First-principles data

TASK run on oxygen vacancy near the a-SiO2/a-InGaZnO4 interface, mixed Ga/In/Si coordination (1/1/1), 0.8 Å inside a-InGaZnO4 from interface 1 (remark: one site in one model; shallow levels aren't counted; a lower structure may be missing) finished: equilibrium charge state for EF = E_VBM of a-InGaZnO4 = 2 e, defect charge state with the Fermi level at the conduction band edge of amorphous InGaZnO4 = 0.00 e